SiO2 on Si(110), Si atom (bonded to 3 O at 1.62 to 1.65 Å and 1 Si at 2.43 Å; 1.4 Å from the defect's centre; 4.4 Å into the amorphous SiO2 from the interface) at an O vacancy (charge 0; 3.4 Å into the amorphous SiO2 from the interface) in a stack by DFT-HSE06 (remark: one small model of the interface) => IAO atomic charge of silicon in the electronic ground state 1.38 e
4H-SiC/SiO₂ heterostructure formed on the polar faces (model no. 3), Si atom (bonded to 4 C at 1.85 to 1.90 Å; 3.6 Å from the defect's centre; 5.8 Å into the 4H-SiC from the interface at the Si face (0001) of 4H-SiC) at interstitial H (charge -1; 7.0 Å into the 4H-SiC from the interface at the C face (000-1) of 4H-SiC) in a stack by DFT-HSE06 (remark: one small model of the interface) => IAO atomic charge of silicon in the electronic ground state 1.06 e